DFT results

crystal & case & functional & remark & result \\
\hline
Ga$_2$O$_3$ in the amorphous state & Ga atom (bonded to 4 O at 1.80 to 1.86 Å), defect-free, melt-quenched sample 7 & DFT-r2SCAN & such values missed their lab check; a learned potential made the glass & quadrupole interaction constant C_Q of the ⁷¹Ga nucleus -17.6 MHz; EFG asymmetry parameter η 0.60 \\
Mn diffusion along the Σ7 (321)[-111] symmetric tilt grain boundary in fcc Cu & - & RPBE & the same calculation in r2SCAN missed its lab check & energy of substitutional Mn relative to the lowest-energy Mn configuration there 0.00 eV; substitutional manganese–copper vacancy pair energy relative to the most stable manganese state there 0.23 eV; ΔE of the Mn interstitial or interstitialcy vs. the most stable Mn configuration there 0.42 eV \\
wurtzite BeO & lanthanum incorporated on the beryllium sublattice ($\mathrm{La_{Be}}$), q = +1, n$_{def}$ = 1 × 10²⁰ cm⁻³, no scattering by free carriers & r2SCAN + T-matrix and Boltzmann transport & this method missed its lab check on dopants that give free carriers; the defect's scattering is probably a little low & mode-averaged phonon-defect scattering rate at ν = 3 THz 500 ns⁻¹; mode-averaged phonon-defect scattering rate at ν = 4 THz 210 ns⁻¹; mode-averaged phonon-defect scattering rate at ν = 6 THz 70 ns⁻¹; mode-averaged phonon-defect scattering rate at ν = 8 THz 91 ns⁻¹; mode-averaged phonon-defect scattering rate at ν = 12 THz 160 ns⁻¹; mode-averaged phonon-defect scattering rate at ν = 16 THz 210 ns⁻¹ \\
layer-ordered wurtzite AlN with all dopants in every second basal plane (Mg on 25% and Hf on 25% of all cation sites) & zero stress, Al$_{24}$Mg$_{12}$Hf$_{12}$N$_{48}$ supercell, homogeneous polarization switching via the layered hexagonal phase & DFT-PBEsol & not checked against measurements & energy barrier to polarisation reversal, ΔE$_b$ 33.1 meV per formula unit; energy of the switched state relative to the initial state, with the dopant sites unchanged 0.0 meV per formula unit; P$_s$ along c (ΔP/2) 111.2 μC/cm² \\